Simulation summary

In5As4Sb in I-4 by GFN1-xTB (tight binding) → lowest optical-branch frequency at the BZ center (negative for an imaginary mode) 23.77 cm^-1
In2Sc2LaN5 in Imm2 by HISS+SOC → calculated min. direct gap 2.329 eV
Ca2SeH2 in I4/mmm by DFT-PBEsol → formation energy -1.16 eV per atom
SnMnCd in P4/nmm by hybrid DFT (HSE06) (remark: not the ground state) → magnetic moment 0.00 μB per atom